{"compound": "amorphous Al₂O₃ with 7.2×10¹⁴ F atoms/cm²", "system": "reaction Al* + NH3(g) → Al(NH3)* at a top Al atom (originally bonded to 2 O and 2 F), cell area 1.11 nm²", "method": "r2SCAN+rVV10", "remark": "not checked against measurements; a state may be metastable; one patch of a glass that a learned potential made; the surface is metastable, as it has a lower form", "reaction energy of the ligand's uptake [eV]": -1.27}